Computed values

single V atom on free-standing graphene with a six-atom vacancy (one ring removed) whose 6 edge atoms are each terminated by one F; RPBE on r2SCAN+rVV10 geometries (remark: the same calculation in r2SCAN+rVV10 missed its lab check); energy of the transition state for crossing the sheet, with the free atom as zero: -0.63 eV; E_TS for penetration vs. adatom on the pristine sheet: 0.03 eV
one Ta atom on free-standing pristine monolayer 1H-MoS2, at 6% biaxial tension; r2SCAN+rVV10 (remark: this method missed its lab check; the top is a crossing of two electronic states); energy of the transition state for crossing the sheet, with the free atom as zero: -5.07 eV; formation energy of the pass-through transition state, referenced to bulk Ta: 3.23 eV
one S atom on free-standing graphene with a six-atom hole (one ring) whose 6 rim atoms each carry one H; r2SCAN+rVV10 (remark: not checked against measurements; roughly relaxed, and needn't be a minimum or a saddle); energy relative to the free atom held at the neck of the widest channel: 1.26 eV
lone vanadium atom on a free-standing one-layer 1T-HfSe2 membrane with one missing Se atom in the top face; HSE06+rVV10 on r2SCAN+rVV10 geometries (remark: the same calculation in r2SCAN+rVV10 missed its lab check; may not be converged); energy of the transition state for crossing the sheet, with the free atom as zero: -1.09 eV; E_TS for penetration vs. adatom on the pristine sheet: 1.62 eV
lone hafnium atom on a free-standing one-layer 1T-HfS2 membrane with two S vacancies, one in each face and as near each other as possible; RPBE on r2SCAN+rVV10 geometries (remark: the same calculation in r2SCAN+rVV10 missed its lab check); energy of the transition state for crossing the sheet, with the free atom as zero: -3.01 eV; E_TS for penetration vs. adatom on the pristine sheet: 1.18 eV
Sr adatom on free-standing single-layer 1T-PtSe2 with a V_Pt monovacancy; r2SCAN+rVV10 (remark: this method missed its lab check; the atom pulls one of the sheet's from its place); energy of the transition state for crossing the sheet, with the free atom as zero: -3.76 eV; formation energy of the pass-through transition state, referenced to bulk Sr: -1.78 eV; E_TS for penetration vs. adatom on the pristine sheet: -0.98 eV
one Sr atom on free-standing monolayer 1H-MoS2 with two neighbouring empty S columns; RPBE on r2SCAN+rVV10 geometries (remark: the same calculation in r2SCAN+rVV10 missed its lab check); energy of the transition state for crossing the sheet, with the free atom as zero: 1.72 eV; E_TS for penetration vs. adatom on the pristine sheet: 2.42 eV
one Se atom on free-standing graphene with a six-atom hole (one ring) whose 6 rim atoms each carry one H; r2SCAN+rVV10 (remark: r2SCAN+rVV10 missed the one such barrier measured); energy at the translocation transition state referenced to the gas-phase atom: 0.28 eV